Simulation summary

dissociation of adsorbed HCHO into adsorbed HCO and H on F-precovered Rh(111) (11.9 F atoms per nm²), 1.01 nm² of surface per periodic cell by rev-vdW-DF2 (remark: not checked against measurements; an adsorbed state may be short-lived) => reaction energy (each species adsorbed separately) 1.08 eV
In2O3 (amorphous), reaction In-O + NH3 → In-NH2 + H-O of one molecule with one In-O bond, single 2.1 Å bond chosen for low ETS, 5 O around the attacked In and 4 In around the leaving O, whose other bonds make 109°, 122° and 123° with this one by rev-vdW-DF2 on r2SCAN+rVV10 geometries (remark: the same calculation in r2SCAN+rVV10 missed its lab check on reaction energies; a learned potential made the glass; other bonds change too; the search is unsure in glasses with a metal; includes a lasting rearrangement of the glass) => reaction energy (from the free gas and the empty glass, negative if favourable) 1.08 eV
otherwise hydrogen-covered germanium (110) surface, reaction F* + H* → HF(g) (recombinative desorption) at two bonded surface atoms (Ge-F and Sn-H), cell cross-section 1.36 nm² parallel to the surface by r2SCAN+rVV10 (remark: not checked against measurements) => reaction energy (to the separated products) 1.37 eV, reaction energy (to the adsorbed products, before desorption) 1.04 eV, desorption energy of the gaseous product 0.33 eV
reaction MoO2(acac)2* + O* → MoO2(acac)* + CH3C(O)2CHC(CH3)O* on Mo(321), acac: acetylacetonate by r2SCAN+rVV10//rev-vdW-DF2 (remark: this method puts whole depositions too far uphill) => reaction energy (each species adsorbed separately) -0.78 eV
GeSe (amorphous), reaction Ge-Se + CH3OH → Ge-OCH3 + H-Se of one molecule with one Ge-Se bond, search over bonds of this kind, lowest result by rev-vdW-DF2 on r2SCAN+rVV10 geometries (remark: the same calculation in r2SCAN+rVV10 missed its lab check on reaction energies; a learned potential made the glass) => reaction energy (from the free gas and the empty glass, negative if favourable) 0.46 eV
Al(CH3)3* fragmentation step giving Al(CH3)2* + CH3* on a RuAl(110) slab with an Al/Ru mixed termination by r2SCAN+rVV10//rev-vdW-DF2 (remark: this method puts whole depositions too far uphill; the slab's lower magnetic state isn't used) => reaction energy (each species adsorbed separately) -0.41 eV
the reaction CH2CC* → CHCC* + H* on Si/Ti-terminated Ti5Si3(0001) by RPBE//rev-vdW-DF2 (remark: not checked against measurements; the program warned about an electronic state) => reaction energy (each species adsorbed separately) -0.96 eV
GaAs(110):OH,H (one OH per top Ga, one H per top As), etch step *Ga + *AsH2 + HBr(g) → *Ga-Br + AsH3(g) (HBr turning AsH2 into AsH3; once the site has reacted with 1 HBr), simulation cell with a 1.35 nm² cross-section parallel to the surface by r2SCAN+rVV10 (remark: not checked against measurements; other bonds change too; the surface is metastable, as it has a lower form) => reaction energy (from the separated reactants to the separated products, at the best site found) -0.42 eV
amorphous SiO2 with a surface OH density of 4.1 nm⁻², reaction O-H* + O-SnI3* → (O)2SnI2* + HI (later ligand exchange; following O-H* + SnI4 → O-SnI3* + HI; the grafted Sn is bonded to one O of the surface), calculated in a cell of 1.45 square nanometers by rev-vdW-DF2//r2SCAN+rVV10 (remark: not checked against measurements; one patch of a glass that a learned potential made) => reaction energy (to the separated products) 1.42 eV, reaction energy (to the adsorbed products, before desorption) 1.08 eV, desorption energy of the gaseous product 0.34 eV
reaction Al(Me-amd)Cl* → AlCl* + Me-amd* on Al-terminated NiAl(100), Me-amd: N,N'-dimethylacetamidinate by RPBE//rev-vdW-DF2 (remark: this method puts whole depositions too far uphill) => reaction energy (each species adsorbed separately) -0.32 eV
decomposition of surface-bound Ni(CH3N(CH2)CH2CH(CH3)O) to adsorbed Ni and adsorbed CH3N(CH2)CH2CH(CH3)O on nickel (111) by RPBE//rev-vdW-DF2 (remark: this method puts whole depositions too far uphill) => reaction energy (each species adsorbed separately) 0.61 eV
La2Si2O7 (amorphous), reaction La-O + H2S → La-SH + H-O of one molecule with one La-O bond, one typical site with d(La–O) = 2.43 Å, CN(attacked La) = 6 O, CN(leaving O) = 1 Si + 2 La, angles at O = 116° and 136° to this bond by PBE0-D3(BJ) on r2SCAN+rVV10 geometries (remark: the same calculation in r2SCAN+rVV10 missed its lab check on reaction energies; a learned potential made the glass; other bonds change too; the search is unsure in glasses with a metal; the attacked bond doesn't fully break) => reaction energy (from the free gas and the empty glass, negative if favourable) 1.20 eV
elementary step CH3CH(CH3)NH* → CH3CH(CH3)N* + H* on the Al/Cu-terminated η2-CuAl(001) surface, with cell axes ordered b < c < a by r2SCAN+rVV10//rev-vdW-DF2 (remark: not checked against measurements) => reaction energy (each species adsorbed separately) 0.72 eV
Ru(10-10) with 4.4 F/nm² on the terrace, etch step *RuF2 + *F → RuF3(g) (the Ru is an adatom, and takes F from the terrace), simulation cell with a 0.92 nm² cross-section parallel to the surface by rev-vdW-DF2//r2SCAN+rVV10 (remark: not checked against measurements; its electronic state is in doubt; r2SCAN+rVV10's magnetism here may be an artefact) => reaction energy (to the adsorbed products, before desorption) 0.04 eV
CCHCHCHC* → CHCHCHC* + C* over the Mo/Si-terminated tetragonal MoSi2(110) surface by rev-vdW-DF2 (remark: not checked against measurements) => reaction energy (each species adsorbed separately) 0.06 eV
the reaction N2O* → NO* + N* on Ir(111) precovered with 7.8 Cl per nm², 1.03 nm² cell by rev-vdW-DF2 (remark: not checked against measurements; the layer rearranges into a higher form than its reference, and a lower one may exist; the search may have missed a lower arrangement of the layer) => reaction energy (each species adsorbed separately) -0.42 eV
reaction Ni(tmeda)Cl2* → NiCl2* + tmeda* on Ni/Si-terminated NiSi(010) (axes b < a < c), tmeda: tetramethylethylenediamine by rev-vdW-DF2 (remark: this method puts whole depositions too far uphill) => reaction energy (each species adsorbed separately) -0.34 eV
SnO2 (amorphous), reaction Sn-O + H2 → Sn-H + H-O of one molecule with one Sn-O bond, attack at the Sn of one SnO6 unit, 2.03 Å bond taken as typical, leaving O shared by 3 Sn at 107° and 127° to this bond by r2SCAN on r2SCAN+rVV10 geometries (remark: the same calculation in r2SCAN+rVV10 missed its lab check on reaction energies; a learned potential made the glass; other bonds change too; the search is unsure in glasses with a metal; reducing the cations instead may be far more favourable; the attacked bond doesn't fully break) => reaction energy (from the free gas and the empty glass, negative if favourable) 1.21 eV
otherwise adsorbate-free InP(110) surface, reaction Cl* + H* → HCl(g) (recombinative desorption) at two top atoms that face each other across a trough (In-Cl and P-H), cell cross-section 1.47 nm² parallel to the surface by r2SCAN+rVV10 (remark: not checked against measurements) => reaction energy (to the separated products) 1.38 eV, reaction energy (to the adsorbed products, before desorption) 1.02 eV, desorption energy of the gaseous product 0.37 eV
clean IrO2(110), etch step CCl4(g) → CCl3 (on 1 Ir) + Cl (on 1 Ir), where the CCl3 is held only through its Cl, with no bond from its C to the surface (CCl4 breaking its C-Cl bond), simulation cell with a 1.20 nm² cross-section parallel to the surface by RPBE//r2SCAN+rVV10 (remark: not checked against measurements; a far lower form of the product probably exists; its electronic state is in doubt) => reaction energy (from the separated reactants to the product) -0.23 eV
reaction Hf(HN(CH3)2)(NH2)(Cp)* → Hf(NH2)(Cp)* + HN(CH3)2* on Hf/N-terminated HfN(100) by r2SCAN+rVV10//rev-vdW-DF2 (remark: this method puts whole depositions too far uphill) => reaction energy (each species adsorbed separately) -0.83 eV
reaction SiH4* + F* → SiH3* + HF* on Si-terminated IrSi(011) (axes b < a < c) precovered with 5.1 F per nm², 1.57 nm² of surface per periodic cell by optB88-vdW//rev-vdW-DF2 (remark: not checked against measurements; an adsorbed state may be short-lived; it may split as it lands; the surface itself rearranges; the layer rearranges into a higher form than its reference, and a lower one may exist) => reaction energy (each species adsorbed separately) -0.89 eV
the reaction Rh(C2H4)2* → Rh(C2H4)* + C2H4* on Al/Rh-terminated RhAl(110) precovered with 5.9 AlCl per nm², 1.01 nm² cell by RPBE//rev-vdW-DF2 (remark: this method puts whole depositions too far uphill; an adsorbed state may be short-lived) => reaction energy (each species adsorbed separately) -0.67 eV
reaction Ti(N(CH3)2)3(Cp)* → Ti(N(CH3)2)3* + (Cp)* on Si/Ti-terminated C54-TiSi2(131) (axes a < b < c) by r2SCAN+rVV10//rev-vdW-DF2 (remark: this method puts whole depositions too far uphill; an adsorbate's ring lies on the surface, and has nearly left its metal) => reaction energy (each species adsorbed separately) -2.89 eV
reaction N2* → 2 N* on Al-terminated Ni2Al3(10-11) by r2SCAN+rVV10//rev-vdW-DF2 (remark: not checked against measurements) => reaction energy (each species adsorbed separately) -3.42 eV
reaction MoBr4* + SiH3* → MoBr3* + SiH3Br* on the Si-terminated Mo5Si3(110) surface by optB88-vdW//rev-vdW-DF2 (remark: this method puts whole depositions too far uphill) => reaction energy (each species adsorbed separately) -1.01 eV
Si0.5Ge0.5(100)-(2×1), with one Cl on each dimer atom, etch step (*Ge)(*Si)SiCl2 + Cl(g) → (*Ge)SiCl3 + *Si• (Cl• breaking the Si-Si back bond; once the site has reacted with 1 Cl2), 1.22 nm² cell by RPBE//r2SCAN+rVV10 (remark: not checked against measurements; includes the strain of a crowded layer; one random arrangement of the alloy; the path was followed in a higher electronic state; without the halogen atom's spin-orbit coupling) => reaction energy (from the separated reactants to the product) -1.81 eV
As2Se3 (amorphous), reaction Se-Se + HF → Se-F + H-Se of one molecule with one Se-Se bond, at one 2.35 Å bond picked for a low transition state, for a low product and as typical, with the attacked Se bonded to 1 Se and 1 As, and the leaving Se to 1 Se and 1 As at an angle of 101° to the bond by r2SCAN+rVV10 (remark: this method missed its lab check on reaction energies; a learned potential made the glass; other bonds change too; the attacked bond doesn't fully break) => reaction energy (from the free gas and the empty glass, negative if favourable) 1.03 eV
amorphous SiOCN with 11% H (modelled as Si40O40N18C10H14), reaction Si-C + HCl → Si-Cl + H-C of one molecule with one Si-C bond, at one 2.03 Å bond picked for a low transition state, with the attacked Si bonded to 1 O, 1 N and 2 C, and the leaving C to 4 Si at angles of 99°, 115° and 116° to the bond by r2SCAN+rVV10 (remark: this method missed its lab check on reaction energies; the glass is a bond-switching model) => reaction energy (from the free gas and the empty glass, negative if favourable) -0.02 eV
reaction Al(C2H5)(dmap)* → Al(dmap)* + C2H5* on Al/Cu-terminated θ-CuAl2(101), dmap: 1-dimethylamino-2-propoxide by optB88-vdW//rev-vdW-DF2 (remark: this method puts whole depositions too far uphill) => reaction energy (each species adsorbed separately) 0.25 eV
organosilicate glass (SiCOH) with 25% of the bridging O atoms replaced by CH2 (Si32C16O48H32 supercell), reaction Si-C + H2S → Si-SH + H-C of one molecule with one Si-C bond, representative scissile bond of 1.86 Å, attacked Si center bearing 2 O and 2 C, departing C bearing 2 H and 2 Si, angled 107°, 110° and 115° from that bond by r2SCAN+rVV10 (remark: this method missed its lab check on reaction energies; the glass is a bond-switching model) => reaction energy (from the free gas and the empty glass, negative if favourable) 0.52 eV
borophosphosilicate glass with three B and two P to 14 Si (modelled as Si28B6P4O75), reaction Si-O + HBr → Si-Br + H-O of one molecule with one Si-O bond, at one 1.62 Å bond picked for a low transition state, with the attacked Si bonded to 4 O, and the leaving O to 1 B and 1 Si at an angle of 123° to the bond by PBE0-D3(BJ) on r2SCAN+rVV10 geometries (remark: the same calculation in r2SCAN+rVV10 missed its lab check on reaction energies; the glass is a bond-switching model; other bonds change too) => reaction energy (from the free gas and the empty glass, negative if favourable) 0.50 eV